Simulation summary

Q: What does DFT-r2SCAN give for MgAg6Zn5 (Cmmm, No. 65)?
A: The reflectivity at 450 nm is 59 %, the reflectivity at 550 nm is 56 %, the reflectivity at 633 nm is 84 % and the reflectivity at 650 nm is 88 %.

Task: estimate the DFT-r2SCAN result for LaScAu4Zn2 (R-3m, No. 166).
Answer: reflectivity at 450 nm 52 %, reflectivity at 550 nm 58 %, reflectivity at 633 nm 65 % and reflectivity at 650 nm 67 %

Q: What does DFT-r2SCAN give for Y2PtCuAl4 (Amm2)?
A: The reflectivity at 450 nm is 52 %, the reflectivity at 550 nm is 54 %, the reflectivity at 633 nm is 56 % and the reflectivity at 650 nm is 57 %.

Q: What does DFT-r2SCAN give for HfRhCuSn (F-43m, No. 216)?
A: The reflectivity at 450 nm is 41 %, the reflectivity at 550 nm is 47 %, the reflectivity at 633 nm is 46 % and the reflectivity at 650 nm is 49 %.

Q: What does DFT-r2SCAN give for CoAuSe2 (P2_1/m, No. 11)?
A: The reflectivity at 450 nm is 38 %, the reflectivity at 550 nm is 46 %, the reflectivity at 633 nm is 46 % and the reflectivity at 650 nm is 45 %.

Q: What does DFT-r2SCAN give for Zr3InC (Cmcm, No. 63)?
A: The reflectivity at 450 nm is 42 %, the reflectivity at 550 nm is 46 %, the reflectivity at 633 nm is 48 % and the reflectivity at 650 nm is 49 %.

Q: What does DFT-r2SCAN give for Zr4GeC2Bi (P-6m2, No. 187)?
A: The reflectivity at 450 nm is 46 %, the reflectivity at 550 nm is 52 %, the reflectivity at 633 nm is 51 % and the reflectivity at 650 nm is 51 %.

Q: What does DFT-r2SCAN give for IrPt5 (Cmmm, No. 65)?
A: The reflectivity at 450 nm is 73 %, the reflectivity at 550 nm is 77 %, the reflectivity at 633 nm is 78 % and the reflectivity at 650 nm is 78 %.

Task: estimate the DFT-r2SCAN result for HoPd2Si (Pnma, No. 62).
Answer: reflectivity at 450 nm 47 %, reflectivity at 550 nm 53 %, reflectivity at 633 nm 53 % and reflectivity at 650 nm 52 %

Q: What does DFT-r2SCAN give for Ta2WFe (P4/mmm, No. 123)?
A: The reflectivity at 450 nm is 56 %, the reflectivity at 550 nm is 56 %, the reflectivity at 633 nm is 55 % and the reflectivity at 650 nm is 54 %.

Q: What does DFT-r2SCAN give for Y2InAl2 (Cmmm, No. 65)?
A: The reflectivity at 450 nm is 54 %, the reflectivity at 550 nm is 52 %, the reflectivity at 633 nm is 55 % and the reflectivity at 650 nm is 56 %.

Q: What does DFT-r2SCAN give for ordered Sc2AgIn0.5Ga0.5 (R-3m, No. 166)?
A: The reflectivity at 450 nm is 43 %, the reflectivity at 550 nm is 45 %, the reflectivity at 633 nm is 48 % and the reflectivity at 650 nm is 48 %.

Q: What does DFT-r2SCAN give for BaAc2Tl3 (P4/mmm)?
A: The reflectivity at 450 nm is 60 %, the reflectivity at 550 nm is 67 %, the reflectivity at 633 nm is 68 % and the reflectivity at 650 nm is 68 %.

Task: estimate the DFT-r2SCAN result for MnCo2GaC (P4/mmm, No. 123).
Answer: reflectivity at 450 nm 42 %, reflectivity at 550 nm 47 %, reflectivity at 633 nm 48 % and reflectivity at 650 nm 48 %

Task: estimate the DFT-r2SCAN result for Pd2CuAu2 (C2/m, No. 12).
Answer: reflectivity at 450 nm 54 %, reflectivity at 550 nm 58 %, reflectivity at 633 nm 62 % and reflectivity at 650 nm 63 %

Task: estimate the DFT-r2SCAN result for ScGaAl (P63/mmc).
Answer: reflectivity at 450 nm 52 %, reflectivity at 550 nm 49 %, reflectivity at 633 nm 55 % and reflectivity at 650 nm 56 %

Task: estimate the DFT-r2SCAN result for ScPd2Au6 (C2/m, No. 12).
Answer: reflectivity at 450 nm 54 %, reflectivity at 550 nm 52 %, reflectivity at 633 nm 56 % and reflectivity at 650 nm 56 %

Q: What does DFT-r2SCAN give for TiCrP (P-62m)?
A: The reflectivity at 450 nm is 60 %, the reflectivity at 550 nm is 56 %, the reflectivity at 633 nm is 59 % and the reflectivity at 650 nm is 59 %.

Task: estimate the DFT-r2SCAN result for Li2BaCu2P2 (R-3m, No. 166).
Answer: reflectivity at 450 nm 30 %, reflectivity at 550 nm 33 %, reflectivity at 633 nm 33 % and reflectivity at 650 nm 32 %

Q: What does DFT-r2SCAN give for tristrontium dinitride (Sr3N2) (R-3, No. 148)?
A: The reflectivity at 450 nm is 27 %, the reflectivity at 550 nm is 25 %, the reflectivity at 633 nm is 26 % and the reflectivity at 650 nm is 27 %.

Task: estimate the DFT-r2SCAN result for Ca7Ge3N2 (Cmmm).
Answer: reflectivity at 450 nm 38 %, reflectivity at 550 nm 37 %, reflectivity at 633 nm 38 % and reflectivity at 650 nm 40 %

Task: estimate the DFT-r2SCAN result for ScPt3In2 (Cmmm).
Answer: reflectivity at 450 nm 51 %, reflectivity at 550 nm 57 %, reflectivity at 633 nm 57 % and reflectivity at 650 nm 57 %

Task: estimate the DFT-r2SCAN result for CaCuZnSi2 (I-4m2, No. 119).
Answer: reflectivity at 450 nm 45 %, reflectivity at 550 nm 43 %, reflectivity at 633 nm 41 % and reflectivity at 650 nm 42 %

Q: What does DFT-r2SCAN give for Pd7AsP2 (I4/mmm)?
A: The reflectivity at 450 nm is 48 %, the reflectivity at 550 nm is 54 %, the reflectivity at 633 nm is 56 % and the reflectivity at 650 nm is 56 %.

Q: What does DFT-r2SCAN give for ScMgIn (P-62m, No. 189)?
A: The reflectivity at 450 nm is 55 %, the reflectivity at 550 nm is 58 %, the reflectivity at 633 nm is 62 % and the reflectivity at 650 nm is 62 %.

Q: What does DFT-r2SCAN give for Ca2NiRh3Sn4 (P-4m2, No. 115)?
A: The reflectivity at 450 nm is 45 %, the reflectivity at 550 nm is 57 %, the reflectivity at 633 nm is 60 % and the reflectivity at 650 nm is 61 %.

Task: estimate the DFT-r2SCAN result for Ti6Pt7Ga16 (Fm-3m).
Answer: reflectivity at 450 nm 50 %, reflectivity at 550 nm 55 %, reflectivity at 633 nm 58 % and reflectivity at 650 nm 58 %

Q: What does DFT-r2SCAN give for YAg2F6 (Immm, No. 71)?
A: The reflectivity at 450 nm is 10 %, the reflectivity at 550 nm is 6 %, the reflectivity at 633 nm is 5 % and the reflectivity at 650 nm is 4 %.

Q: What does DFT-r2SCAN give for MgRuCuZn (Pmmm, No. 47)?
A: The reflectivity at 450 nm is 51 %, the reflectivity at 550 nm is 52 %, the reflectivity at 633 nm is 52 % and the reflectivity at 650 nm is 52 %.

Q: What does DFT-r2SCAN give for La5Y3S8 (R-3m, No. 166)?
A: The reflectivity at 450 nm is 27 %, the reflectivity at 550 nm is 40 %, the reflectivity at 633 nm is 68 % and the reflectivity at 650 nm is 71 %.

Q: What does DFT-r2SCAN give for HfTiGe2Sb2 (P4mm)?
A: The reflectivity at 450 nm is 53 %, the reflectivity at 550 nm is 53 %, the reflectivity at 633 nm is 51 % and the reflectivity at 650 nm is 49 %.

Q: What does r2SCAN+rVV10 give for Ca6LaTe8 (Fm-3m)?
A: The reflectivity at 450 nm is 28 %, the reflectivity at 550 nm is 20 %, the reflectivity at 633 nm is 17 % and the reflectivity at 650 nm is 17 %.